Formula & Symmetry & System & Method & Remark & Result \\
\hline
Co$_{2}$Al$_{5}$ & P6$_{3}$/mmc & biaxial ε$_{∥}$ = +2.4%, (0001) plane & PBEsol & - & density of states within about 0.4 eV of the Fermi level 0.310 states/eV per atom; mean in-plane stress, positive in tension 6.556 GPa \\
MnPtAs & P$\bar{6}$2m & spin-polarized, FM & PBE & - & density of states within about 0.4 eV of the Fermi level 0.532 states/eV per atom; spin polarisation near the Fermi level 0.60 %; largest spin moment on one atom 3.750 μB \\
Sn$_{2}$Si$_{4}$C$_{5}$Ge & P3m1 & - & LDA & - & density of states within about 0.4 eV of the Fermi level 0.158 states/eV per atom \\
Co5Rh & Pmm2 & on the lattice of Ru5Rh & optB88-vdW & - & density of states within about 0.4 eV of the Fermi level 1.359 states/eV per atom; spin polarisation near the Fermi level -60.63 %; largest spin moment on one atom 1.861 μB \\
W2NbCrN4 & P3m1 & +2% biaxial strain in the (0001) plane, other dimensions held & r2SCAN & - & density of states within about 0.4 eV of the Fermi level 0.504 states/eV per atom; energy relative to the unstrained cell 19.77 meV/atom; mean in-plane stress, positive in tension 15.29 GPa \\
Hf$_{2}$Ru$_{5}$N$_{7}$ & C2/m & - & PBE & - & density of states within about 0.4 eV of the Fermi level 0.485 states/eV per atom \\
Ta$_{2}$Al$_{3}$C$_{4}$ & P6$_{3}$/mmc & under biaxial strain of +2% in the (11$\bar{2}$0) plane, other dimensions fixed & r2SCAN & - & density of states within about 0.4 eV of the Fermi level 0.137 states/eV per atom; mean in-plane stress, positive in tension 9.522 GPa \\
Pt$_{5}$S$_{4}$ & P2$_{1}$/c & - & TPSS & - & density of states within about 0.4 eV of the Fermi level 0.307 states/eV per atom \\
CoZn$_{5}$O$_{6}$ & P3m1 & biaxial ε$_{∥}$ = +2%, (0001) plane & PBEsol & doubtful & density of states within about 0.4 eV of the Fermi level 0.185 states/eV per atom; spin polarisation near the Fermi level -84.55 % \\
La$_{2}$V$_{2}$O$_{9}$ & C2/m & fixed La$_{2}$Ta$_{2}$O$_{9}$ cell & LDA & - & density of states within about 0.4 eV of the Fermi level 0.175 states/eV per atom \\
Ba$_{3}$TaPb$_{2}$O$_{9}$ & P4/mmm & fixed Ba$_{3}$TaTi$_{2}$O$_{9}$ cell & PBE & - & density of states within about 0.4 eV of the Fermi level 0.066 states/eV per atom \\
AuCuSn$_{2}$ & C2/m & uniaxial strain ε = -1% along [001] & PBE & - & density of states within about 0.4 eV of the Fermi level 0.370 states/eV per atom; uniaxial stress, positive in tension -1.227 GPa \\